Task: estimate the r2SCAN with HSE06 band edges result for Mn on In's site in In3AlP4 (P-43m).
Answer: (0/+1) charge transition level above the VBM 0.02 eV, donor ionization energy (0/+1) 1.98 eV, acceptor ionization energy (-1/0) 0.61 eV and (-1/0) charge transition level below the CBM 1.40 eV

Q: What does DFT-r2SCAN give for the (101) surface of marcasite-type ruthenium ditelluride (#58) (Te-terminated, with Ru beneath, from the bulk band edges)?
A: The electron affinity χ is 4.16 eV.

Q: What does PBE0 give for the (F_O + Li_Be) complex in wurtzite beryllia?
A: The (0/+1) charge transition level above the VBM is 0.60 eV and the (-2/0) charge transition level above the VBM is 8.94 eV.

Q: What does DFT-r2SCAN give for the (310) surface of V8Ru (#139) (terminated by 3 V, with V2Ru beneath)?
A: The tensile surface stress τ averaged over in-plane directions is 2.3 N/m.

Task: estimate the DFT-r2SCAN result for the (001) surface of ZnPdGaO4 (#12) (Zn-terminated, with O beneath).
Answer: vacuum work function 5.35 eV

Task: estimate the r2SCAN with HSE06 band edges result for Cd vacancy in Mg2CdZnS4 (I-42m) (in the growth that favours it most).
Answer: ΔHf (EF = E_VBM + Eg/2) 2.07 eV

Task: estimate the r2SCAN+rVV10 result for a small electron polaron in C8H12Br2O4 (#14).
Answer: E_trap 1.36 eV, level position below the CBM 2.77 eV, lattice distortion energy 1.41 eV and hopping energy barrier E_hop 0.63 eV

Task: estimate the DFT-r2SCAN result for the (100) surface of Y2AuIn (P4/mmm) (ending in half a plane of Y over AuIn).
Answer: tensile surface stress τ averaged over in-plane directions 0.4 N/m

Q: What does DFT-r2SCAN give for the (130) surface of Sc4AsS2 (#63) (ScAs-terminated, with 2 Sc beneath)?
A: The vacuum work function is 3.14 eV.

Q: What does DFT-r2SCAN give for the (0001) surface of Ba2ZnTeO6 (#166) (terminated by a half layer of Zn, with BaO3 beneath, from the bulk band edges)?
A: The ionization potential (IP) is 4.06 eV.

Q: What does DFT-r2SCAN give for the (001) surface of MgRhCuAu (#47) (CuAu-terminated, with MgRh beneath and, on the other side, MgRh-terminated, with CuAu beneath)?
A: The mean E_surf is 1.56 J/m2 and the mean surface stress (fxx + fyy)/2 (tension positive) is 1.6 N/m.

Task: estimate the r2SCAN+U result for the (1-10) surface of FeVO4·H2O (#2) (terminated by H (out of H2O), with OH (out of H2O) and O beneath).
Answer: E_surf 0.42 J/m2